First-principles data

| compound | space group | case | method | result |
|---|---|---|---|---|
| monoclinic MnFe5Sn2Ge2 | Cm, monoclinic | +3% uniaxial deformation along [100], cell otherwise fixed | MACE-MPA-0 (machine-learned potential) | strain energy E_s 6.262 meV atom⁻¹; uniaxial stress (tension positive) 4.221 GPa |
| trigonal Mg2ZnO3 | P-3m1, trigonal | - | HSE06@PBE | theoretical band gap E_g 5.01 eV |